Simulation summary

Ga3PAs2 (Cm), Imm2 order; DFT-r2SCAN; a-axis lattice constant: 6.850 Å; cell parameter along the b axis: 11.86 Å; unit-cell parameter c: 6.850 Å; volumetric mass density: 4.936 g/cm3; nearest-neighbor distance averaged over all atoms: 2.393 Å